Computed values

Y3N2S [P-3m1]
functional: r2SCAN
calculated density: 5.42 g/cc
energy relative to competing phases: -1 meV atom⁻¹
cohesive energy of the solid: 6.21 eV atom⁻¹
electronic DOS g(EF): 0.18 per eV per atom

Ba4PbBi5 [C2/m], spin-orbit: if heavy
functional: Eliashberg theory (on r2SCAN's linear response, with PBEsol's spin-orbit correction)
superconducting critical temperature Tc from the isotropic Eliashberg equations: 4.5 K
anisotropic Eliashberg Tc (r2SCAN, with any spin-orbit correction): 4.9 K
electron-phonon coupling constant λ: 1.26
Allen-Dynes logarithmic average frequency ωln (r2SCAN, any SOC correction included): 4.4 meV
Sommerfeld constant from r2SCAN with any spin-orbit coupling correction included: 28.94 mJ/(mol K²)
intrinsic London penetration depth from r²SCAN, with any correction for spin-orbit coupling: 111 nm